DFT results

compound & system & theory & remark & result \\
\hline
the hcp Ru(0001) / 4 atomic planes of hcp Ti(0001) / hcp Ru(0001) junction & listed from the bottom up, matched at 16:13:16 surface cells, strained by up to 1.5%, each crystal's close-packed rows turned from the last one's by 14° then 14° & PBEsol + Landauer transport & the same calculation in r2SCAN missed its lab check on sharp joins of pure metals; an idealized interface & RA 1.56 fΩ m²; mean electron reflection probability 72.3 %; Landauer conductance per unit area 0.4642 ×10¹⁵ S/m² \\
(331) twin boundary in C54 TiSi$_2$ & axes labelled so that a < b < c & PBEsol + Landauer transport & the same calculation in r2SCAN missed its lab check on pure metals' clean boundaries & RA 1.90 fΩ m²; mean electron reflection probability 55.3 %; Landauer conductance per unit area 0.2911 ×10¹⁵ S/m² \\
the Σ9 (111)/(-1-15)[1-10] asymmetric tilt grain boundary in CsCl-type RhAl & - & PBEsol + Landauer transport & the same calculation in r2SCAN missed its lab check on pure metals' clean boundaries; may not be converged & RA 6.38 fΩ m²; average electron reflection coefficient, incident from the (111) grain 73.0 %; average electron reflection coefficient, incident from the (-1-15) grain 75.1 %; Landauer conductance per unit area 0.1162 ×10¹⁵ S/m² \\
bcc Mo(110) metal-to-metal contact with an interfacial layer of melt-quenched TiN, ca. 10 Å thick & lowest total energy among 3 small samples, stack order bottom → top, close-packed rows aligned parallel & LDA + Landauer transport & the same calculation in r2SCAN missed its lab check on sharp joins of pure metals; a learned potential made the glass; the film has reacted with the leads; its magnetic state is unsure & RA 3.73 fΩ m²; mean electron reflection probability 81.9 %; Landauer conductance per unit area 0.2195 ×10¹⁵ S/m² \\
W/W via interface, bcc (001) on both sides, with 8.3 O atoms/nm² at the interface & bottom-up layer sequence, 0° between close-packed rows & LAK + Landauer transport & the same calculation in r2SCAN missed its lab check on sharp joins of pure metals; an idealized interface; a lower structure may exist & RA 1.41 fΩ m²; mean electron reflection probability 52.2 %; Landauer conductance per unit area 0.3706 ×10¹⁵ S/m² \\
fcc Rh(111) / Ir2Si-terminated MnP-type IrSi(101) junction & stacking listed from the bottom, 12:3 coincidence supercell, up to 2.4% strain, close-packed rows aligned & PBEsol+SOC + Landauer transport & the same calculation in r2SCAN missed its lab check on sharp joins of pure metals; an idealized interface; may not be converged; a lower structure may exist & RA 5.32 fΩ m²; mean reflection coefficient for electrons arriving from the bottom Rh layer 93.9 %; ⟨R⟩ from the top IrSi side 40.9 %; Landauer conductance per unit area 0.1266 ×10¹⁵ S/m² \\
twin boundary in NiSi (MnP-type, twin plane (103)) & - & PBEsol + Landauer transport & the same calculation in r2SCAN missed its lab check on pure metals' clean boundaries; a lower structure may exist & RA 2.11 fΩ m²; mean electron reflection probability 54.5 %; Landauer conductance per unit area 0.2583 ×10¹⁵ S/m² \\
Σ61 (650)[001] symmetric tilt grain boundary in fcc Ir & - & PBEsol + Landauer transport & the same calculation in r2SCAN missed its lab check & RA 0.245 fΩ m²; mean electron reflection probability 33.3 %; Landauer conductance per unit area 1.359 ×10¹⁵ S/m² \\
asymmetric 40.5° grain boundary (5 -14 3)/(-5 -13 6) (Σ23) in bcc Ta & - & PBEsol + Landauer transport & the same calculation in r2SCAN missed its lab check & RA 0.809 fΩ m²; average electron reflection coefficient, incident from the (5 -14 3) grain 59.3 %; average electron reflection coefficient, incident from the (-5 -13 6) grain 58.9 %; Landauer conductance per unit area 0.7304 ×10¹⁵ S/m² \\
the Σ3 (11-1)/(-1-15)[1-10] asymmetric tilt grain boundary in fluorite NiSi2 & - & LAK + Landauer transport & the same calculation in r2SCAN missed its lab check on pure metals' clean boundaries & RA 3.58 fΩ m²; average electron reflection coefficient, incident from the (11-1) grain 66.8 %; average electron reflection coefficient, incident from the (-1-15) grain 63.9 %; Landauer conductance per unit area 0.1826 ×10¹⁵ S/m² \\
fcc-Cu(111)/hcp-Ru(0001)/fcc-Cu(111) with a 4-atomic-layer Ru film & stack listed bottom to top, 13:12:13 surface unit cells, maximum strain 1.8%, twist between close-packed rows of successive crystals 16° then 16°, leads aligned & r2SCAN + Landauer transport & this method missed its lab check on sharp joins of pure metals; an idealized interface & RA 1.09 fΩ m²; mean electron reflection probability 54.9 %; Landauer conductance per unit area 0.5020 ×10¹⁵ S/m² \\
the Σ7 (21-30)[0001] symmetric tilt grain boundary in AlB2-type TiB2 & - & LAK + Landauer transport & the same calculation in r2SCAN missed its lab check on pure metals' clean boundaries & RA 2.42 fΩ m²; mean electron reflection probability 46.7 %; Landauer conductance per unit area 0.1927 ×10¹⁵ S/m² \\